Cr$_5$B$_4$ in Cmcm, orthorhombic by r2SCAN => calculated energy band gap 0.00 eV